Computed values

Task: estimate the vdW-DF result for Cu at the Fe position (CuFe) (next to 4 Co, 4 Fe, 2 Ni and 2 Pt) in Fe4CoPtNi2 in Pmm2 (1 in every 16 substituted) (remark: doubtful: it includes the strain energy of another functional's geometry).
Answer: substitution energy E_sub 0.42 eV